Calculated properties

orthorhombic MnTe (Cmc2₁, no. 36), neutral interstitial N (Nᵢ), 32-atom cell | DFT (PBEsol) | largest atomic shift in the host crystal: 0.741 Å
monoclinic CrKP₂S₇ (C2, no. 5), neutral S vacancy (V_{S}) (site 4 of 4), 33-atom cell | DFT (PBE) | largest atomic shift in the host crystal: 0.421 Å
Ge3N4 (I-43d), neutral F interstitial, 28-atom cell | DFT (PBEsol) | largest atomic shift in the host crystal: 0.249 Å
cubic ordered KI₀.₇₅Cl₀.₂₅ (Pm-3m, no. 221), neutral K self-interstitial (Kᵢ), 32-atom cell | DFT (PBE) | largest atomic shift in the host crystal: 1.107 Å
orthorhombic ordered Mg₀.₅Zn₀.₅O (Pmc2₁, no. 26), neutral interstitial H (Hᵢ), 32-atom cell | DFT (PBE) | largest atomic shift in the host crystal: 0.745 Å
trigonal AsIn₃Sb₂ (P-3m1, no. 164), neutral In self-interstitial (Inᵢ), 24-atom cell | DFT (PBEsol) | largest atomic shift in the host crystal: 0.807 Å
cubic Ga₄NP₃ (P-43m, no. 215), neutral interstitial Cu (Cuᵢ), 32-atom cell | DFT (PBE) | largest atomic shift in the host crystal: 0.148 Å
trigonal Se (P3₁21, no. 152), neutral interstitial O (Oᵢ), 27-atom cell | DFT (PBEsol) | largest atomic shift in the host crystal: 0.479 Å